First-principles data

Zn2SeTe (space group #115) / GGA-PBE / polycrystalline shear modulus in the Voigt-Reuss-Hill approximation 24.69 GPa / VRH-averaged elastic modulus E 63.63 GPa / energy relative to the R3m phase -4.26 meV per atom / ν_H 0.288 / longitudinal sound velocity v_l (polycrystalline) 3.950 km/s
CuPtCoMn (space group #47) / MACE-MPA-0 (machine-learned potential) / polycrystalline shear modulus in the Voigt-Reuss-Hill approximation 82.25 GPa / VRH-averaged elastic modulus E 214.0 GPa / ν_H 0.301 / longitudinal sound velocity v_l (polycrystalline) 4.963 km/s / S-wave velocity of the polycrystalline material 2.650 km/s / Debye temperature derived from elastic moduli 372.9 K
Cu4SiP10 (space group #160) / MACE-MPA-0 (machine-learned potential) / polycrystalline shear modulus in the Voigt-Reuss-Hill approximation 35.56 GPa / VRH-averaged elastic modulus E 92.30 GPa / elastic tensor component C11 126.6 GPa / elastic tensor component C12 46.17 GPa / elastic tensor component C13 46.62 GPa / elastic tensor component C33 156.6 GPa
CrTiCN (space group R3m) / PET-OMat-S (machine-learned potential) (remark: not the ground state) / polycrystalline shear modulus in the Voigt-Reuss-Hill approximation 103.3 GPa / VRH-averaged elastic modulus E 267.2 GPa / elastic tensor component C11 373.1 GPa / elastic tensor component C12 146.0 GPa / elastic tensor component C13 123.4 GPa / elastic tensor component C33 401.2 GPa
InTiO3 (space group #161) / MACE-MPA-0 (machine-learned potential) / polycrystalline shear modulus in the Voigt-Reuss-Hill approximation 50.49 GPa / VRH-averaged elastic modulus E 136.8 GPa / elastic tensor component C11 251.8 GPa / elastic tensor component C12 152.8 GPa / elastic tensor component C13 113.1 GPa / elastic tensor component C33 183.1 GPa
ZnCdSSe (space group #156) / GGA-PBE / polycrystalline shear modulus in the Voigt-Reuss-Hill approximation 20.05 GPa / VRH-averaged elastic modulus E 53.35 GPa / elastic tensor component C11 75.88 GPa / elastic tensor component C12 39.13 GPa / elastic tensor component C13 35.16 GPa
Cu4AuPd3 (space group #25) / PET-OMat-S (machine-learned potential) / polycrystalline shear modulus in the Voigt-Reuss-Hill approximation 46.24 GPa / VRH-averaged elastic modulus E 125.8 GPa / ν_H 0.361 / longitudinal sound velocity v_l (polycrystalline) 4.312 km/s / S-wave velocity of the polycrystalline material 2.011 km/s / Debye temperature derived from elastic moduli 279.8 K
SnSiO4 (space group #119) / rigid-ion Morse (force field) / polycrystalline shear modulus in the Voigt-Reuss-Hill approximation 39.22 GPa / VRH-averaged elastic modulus E 110.7 GPa / elastic tensor component C11 335.6 GPa / elastic tensor component C12 148.2 GPa / elastic tensor component C13 157.2 GPa / elastic tensor component C33 269.8 GPa
Co9Mg5As7 (space group #174) / PET-OMat-S (machine-learned potential) / polycrystalline shear modulus in the Voigt-Reuss-Hill approximation 41.54 GPa / VRH-averaged elastic modulus E 112.2 GPa / elastic tensor component C11 181.9 GPa / elastic tensor component C12 107.1 GPa / elastic tensor component C13 96.45 GPa / elastic tensor component C33 166.4 GPa
SbFeNi2O6 (space group R3) / PET-OMat-S (machine-learned potential) / polycrystalline shear modulus in the Voigt-Reuss-Hill approximation 78.34 GPa / VRH-averaged elastic modulus E 202.6 GPa / elastic tensor component C11 293.4 GPa / elastic tensor component C12 130.3 GPa / elastic tensor component C13 101.8 GPa / elastic tensor component C33 231.9 GPa
AgCoCu2 (space group #47) / MACE-MPA-0 (machine-learned potential) / polycrystalline shear modulus in the Voigt-Reuss-Hill approximation 31.42 GPa / VRH-averaged elastic modulus E 86.60 GPa / ν_H 0.378 / longitudinal sound velocity v_l (polycrystalline) 4.180 km/s / S-wave velocity of the polycrystalline material 1.851 km/s / Debye temperature derived from elastic moduli 262.5 K
NaLaHf2O6 (space group P4/mmm) / MACE-MPA-0 (machine-learned potential) / polycrystalline shear modulus in the Voigt-Reuss-Hill approximation 79.46 GPa / VRH-averaged elastic modulus E 206.8 GPa / elastic tensor component C11 318.4 GPa / elastic tensor component C12 79.98 GPa / elastic tensor component C13 108.8 GPa / elastic tensor component C33 331.5 GPa
wurtzite CdO / GGA-PBE / polycrystalline shear modulus in the Voigt-Reuss-Hill approximation 18.83 GPa / VRH-averaged elastic modulus E 52.90 GPa / E − E_rocksalt 5.04 meV per atom / ν_H 0.404 / longitudinal sound velocity v_l (polycrystalline) 4.338 km/s / S-wave velocity of the polycrystalline material 1.738 km/s
Ga3NP2 (space group #156) / GGA-PBEsol (remark: doubtful) / polycrystalline shear modulus in the Voigt-Reuss-Hill approximation 52.43 GPa / VRH-averaged elastic modulus E 133.7 GPa / elastic tensor component C11 167.0 GPa / elastic tensor component C12 64.05 GPa / elastic tensor component C13 54.37 GPa / elastic tensor component C33 213.2 GPa
ZnTi (space group Pm-3m), on the lattice of ZnLi / GGA-PBEsol (remark: doubtful) / polycrystalline shear modulus in the Voigt-Reuss-Hill approximation 63.88 GPa / VRH-averaged elastic modulus E 170.3 GPa / elastic tensor component C11 197.4 GPa / ν_H 0.333
AlTiY2O6 (space group #123) / SevenNet-l3i5 (machine-learned potential) / polycrystalline shear modulus in the Voigt-Reuss-Hill approximation 76.04 GPa / VRH-averaged elastic modulus E 202.9 GPa / elastic tensor component C11 310.8 GPa / elastic tensor component C12 174.0 GPa / elastic tensor component C13 122.7 GPa / elastic tensor component C33 373.9 GPa